Calculated properties

r2SCAN with semicore states gives a Ga atom (bonded to 4 O at 1.83 to 1.90 Å) in amorphous InGaZnO4 (defect-free, quenched sample 1) (remark: such values missed their lab check; a learned potential made the glass) a C_Q(⁷¹Ga) of -16.8 MHz.